Simulation summary

alpha-Al2O3 [R-3c], C on Al's site next to C on O's site, charge 0, spin 1/2, about C1 symmetry, nucleus: O with 1 C at 1.36 Å and 3 Al at 1.93 to 2.23 Å, 2.36 Å from the atom with the most spin by PBEsol on HSE06 geometries -> isotropic part of the ¹⁷O hyperfine tensor -13.9 MHz, uniaxial hyperfine constant b of the oxygen-17 nucleus (A∥ = a + 2b) -4.95 MHz, ¹⁷O CQ -8.19 MHz, net spin within the atom's Voronoi cell 0.022 electrons
HfZrO4 [Pc], Si on Hf's site next to a vacancy of O, polar orthorhombic phase, Hf and Zr in alternate (001) planes, charge -1, spin 1/2, on the O site with 2 Hf and 1 Zr at a mean 2.11 Å, about C1 symmetry, nucleus: O with 1 Si at 1.73 Å, 1 Hf at 2.09 Å and 1 Zr at 2.28 Å, 1.73 Å from the atom with the most spin by hybrid DFT (HSE06) -> isotropic part of the ¹⁷O hyperfine tensor -14.9 MHz, uniaxial hyperfine constant b of the oxygen-17 nucleus (A∥ = a + 2b) -5.52 MHz, net spin within the atom's Voronoi cell 0.036 electrons, atomic s spin population ρs (PAW sphere) 0.002 electrons, p-projected spin magnetization within the atom's PAW sphere 0.020 electrons
cubic yttrium(III) oxide [Ia-3, #206], aluminum-for-yttrium substitution (Al_Y), charge +2, spin 1, on the Y site with 6 O at a mean 2.28 Å, about C2 symmetry, nucleus: O with 4 Y at 2.22 to 2.38 Å, 2.74 Å from the atom with the most spin, mean of 2 alike by hybrid DFT (HSE06) -> isotropic part of the ¹⁷O hyperfine tensor -7.30 MHz, uniaxial hyperfine constant b of the oxygen-17 nucleus (A∥ = a + 2b) -6.48 MHz, net spin within the atom's Voronoi cell 0.074 electrons, atomic s spin population ρs (PAW sphere) 0.002 electrons, p-projected spin magnetization within the atom's PAW sphere 0.069 electrons
A-lanthanum(III) oxide, hydrogen at an interstitial site neighboring the oxygen vacancy (H_i–V_O), charge -3, spin 1, on the O site with 4 La at a mean 2.39 Å, about C3v symmetry, nucleus: O with 4 La at 2.34 to 2.43 Å, 2.39 Å from the atom with the most spin, mean of 6 alike by r2SCAN on HSE06 geometries (remark: not fully relaxed; in a test radical the isotropic part was over 25% off the all-electron value) -> isotropic part of the ¹⁷O hyperfine tensor -2.04 MHz, uniaxial hyperfine constant b of the oxygen-17 nucleus (A∥ = a + 2b) -0.97 MHz
monoclinic zirconium oxide, carbon-for-oxygen substitution neighboring an aluminum-for-zirconium substitution (C_O–Al_Zr), charge 0, spin 1/2, on the O site with 3 Zr at a mean 2.09 Å, about C1 symmetry, nucleus: O with 1 C at 1.45 Å and 3 Zr at 2.15 to 2.29 Å, 1.45 Å from the atom with the most spin by hybrid DFT (HSE06) (remark: this charge is never the stable one) -> isotropic part of the ¹⁷O hyperfine tensor -8.72 MHz, uniaxial hyperfine constant b of the oxygen-17 nucleus (A∥ = a + 2b) -13.4 MHz, ¹⁷O CQ -6.27 MHz, quadrupole asymmetry parameter 0.48, net spin within the atom's Voronoi cell 0.084 electrons, atomic s spin population ρs (PAW sphere) 0.001 electrons
monoclinic HfO2 [P21/c], Sr on Hf's site next to interstitial Li, charge 0, spin 1/2, about C1 symmetry, nucleus: O with 1 O at 2.11 Å and 4 Hf at 2.17 to 2.70 Å, with the most spin by PBEsol on HSE06 geometries (remark: this charge is never the stable one) -> isotropic part of the ¹⁷O hyperfine tensor -57.0 MHz, uniaxial hyperfine constant b of the oxygen-17 nucleus (A∥ = a + 2b) -75.5 MHz, ¹⁷O CQ -6.84 MHz, net spin within the atom's Voronoi cell 0.475 electrons
rutile (titania), vanadium-for-titanium substitution, charge 0, spin 1/2, about C2v symmetry, nucleus: O with 3 Ti at 1.93 to 2.00 Å, 5.45 Å from the atom with the most spin, mean of 4 alike by hybrid DFT (HSE06) (remark: its structure isn't quite that of the measured centre) -> isotropic part of the ¹⁷O hyperfine tensor -0.94 MHz, uniaxial hyperfine constant b of the oxygen-17 nucleus (A∥ = a + 2b) -0.05 MHz, net spin within the atom's Voronoi cell 0.000 electrons
tetragonal rutile stannic oxide, nickel-for-tin substitution (Ni_Sn), charge -1, spin 3/2, about D2h symmetry, nucleus: O with 1 Ni at 2.03 Å and 2 Sn at 2.03 to 2.04 Å, 2.03 Å from the atom with the most spin, mean of 4 alike by PBEsol on HSE06 geometries (remark: the ground state is unsure) -> isotropic part of the ¹⁷O hyperfine tensor -19.5 MHz, uniaxial hyperfine constant b of the oxygen-17 nucleus (A∥ = a + 2b) -4.92 MHz, ¹⁷O CQ 6.00 MHz, net spin within the atom's Voronoi cell 0.144 electrons
rock salt magnesia, copper-for-magnesium substitution (Cu_Mg), charge 0, spin 1/2, about D4h symmetry, nucleus: O with 1 Cu at 2.03 Å and 5 Mg at 2.11 to 2.17 Å, 2.03 Å from the atom with the most spin, mean of 2 alike by r2SCAN on HSE06 geometries (remark: in a test radical the isotropic part was over 25% off the all-electron value) -> isotropic part of the ¹⁷O hyperfine tensor -43.0 MHz, uniaxial hyperfine constant b of the oxygen-17 nucleus (A∥ = a + 2b) -16.1 MHz
α-quartz silicon dioxide [P3221, #154], copper at an interstitial site neighboring a germanium-for-silicon substitution (Cu_i–Ge_Si), charge +2, spin 1/2, about C1 symmetry, nucleus: O with 1 Si at 1.68 Å, 1 Ge at 1.81 Å and 1 Cu at 1.88 Å, 1.88 Å from the atom with the most spin by r2SCAN on HSE06 geometries (remark: in a test radical the isotropic part was over 25% off the all-electron value) -> isotropic part of the ¹⁷O hyperfine tensor -33.3 MHz, uniaxial hyperfine constant b of the oxygen-17 nucleus (A∥ = a + 2b) -13.8 MHz
beta-gallia, oxygen vacancy neighboring a calcium-for-gallium substitution (V_O–Ca_Ga), charge +3, spin 1, on the Ga site with 4 O at a mean 1.84 Å and the O site with 3 Ga at a mean 1.91 Å, about C1 symmetry, nucleus: O with 2 Ga at 1.91 to 2.07 Å and 1 Ca at 2.37 Å, with the most spin, mean of 2 alike by hybrid DFT (HSE06) -> isotropic part of the ¹⁷O hyperfine tensor -28.7 MHz, uniaxial hyperfine constant b of the oxygen-17 nucleus (A∥ = a + 2b) -62.9 MHz, ¹⁷O CQ -12.5 MHz, quadrupole asymmetry parameter 0.42, net spin within the atom's Voronoi cell 0.833 electrons, atomic s spin population ρs (PAW sphere) 0.013 electrons
zircon-type hafnium orthosilicate, oxygen vacancy neighboring a boron-for-silicon substitution (V_O–B_Si), charge +2, spin 1/2, about Cs symmetry, nucleus: O with 1 B at 1.41 Å and 1 Hf at 2.25 Å, with the most spin by DD-PBE0 on HSE06 geometries -> isotropic part of the ¹⁷O hyperfine tensor -58.0 MHz, uniaxial hyperfine constant b of the oxygen-17 nucleus (A∥ = a + 2b) -122 MHz, ¹⁷O CQ -10.8 MHz, net spin within the atom's Voronoi cell 0.771 electrons